ZrSi5N8 [Pm, monoclinic], +1.5% equibiaxial strain in (010)
functional: GFN1-xTB (tight binding)
volume per atom: 12.3 Å³ per atom

Cd4MnO5 [C2/m]
functional: PBE+U
E_form: -1.47 eV atom⁻¹

MnMo3 [R-3m, rhombohedral]
functional: PBE
DOS within ~0.4 eV of EF: 1.063 states/eV per atom
largest single-site spin moment (m_max): 1.503 μB

Hf3SSe5 [R3, rhombohedral]
functional: HSE06@PBE
calculated energy band gap: 1.36 eV

MnFeCo3Ni3 [P-4m2, tetragonal], under 12 GPa pressure
functional: vdW-DF
DOS within ~0.2 eV of EF: 1.113 states/eV per atom
spin polarisation in the vicinity of the Fermi level: 11.70 %
largest single-site spin moment (m_max): 2.532 μB

Mn2SbBr [R3m, rhombohedral]
functional: LDA
volume per atom: 21.2 Å³ per atom

TiNbVN3 [P3m1, trigonal], +1.6% equibiaxial strain in (11-20)
functional: CHGNet 0.3.0 (machine-learned potential)
strain energy Es: 6.073 meV/atom
direction-averaged in-plane stress σip (positive for tension): 5.940 GPa

MgBr2, 2D sheet
functional: PW91
lowest optical phonon frequency at Γ (imaginary shown as negative): 87.03 cm-1

ordered In0.5Ga0.5P0.5As0.5 [Pmm2, orthorhombic]
functional: PBE
volume per atom: 25.0 Å³ per atom

ordered Ge0.75Si0.25O2 [C2/m, monoclinic]
functional: GW (G0W0@PBE)
calculated energy band gap: 4.59 eV

Ti6CN5 [C2/m, monoclinic], -3% equibiaxial strain in (001)
functional: PBE
calculated energy band gap: 0.00 eV

LuAlS3 [C2/m, monoclinic]
functional: RPBE
remark: doubtful: it includes the strain energy of another functional's geometry
E_form: -1.42 eV atom⁻¹